At the RPBE//rev-vdW-DF2 level, the splitting of surface-bound CH₃CH₂OH into surface-bound CH₂CH₂OH and one hydrogen adatom on ruthenium (0001) precovered with methylcyclopentadienyl at an areal density of 1.9 nm⁻² (1.59 nm² cell) (remark: any barrier to entering the layer is left out) shows a TS energy vs. gas-phase reactant of 1.36 eV.

At the RPBE//rev-vdW-DF2 level, the reaction H2O2* → OOH* + H* on Ir(111) precovered with 7.8 CO per nm² (1.03 nm² cell) (remark: the layer rearranges into a higher form than its reference, and a lower one may exist; any barrier to entering the layer is left out) shows a TS energy vs. gas-phase reactant of 1.21 eV.

At the r²SCAN+rVV10//rev-vdW-DF2 level, the surface reaction CO(ad) → C(ad) + O(ad) on Mo(110) with coadsorbed chlorine at 8.9 atoms/nm² (1.12 nm² cell) (remark: the same calculation in rev-vdW-DF2 missed its lab check on clean surfaces' barriers; the barrier may be too high, as the path starts above the reactants' lowest state; any barrier to entering the layer is left out) shows a TS energy vs. gas-phase reactant of 0.12 eV.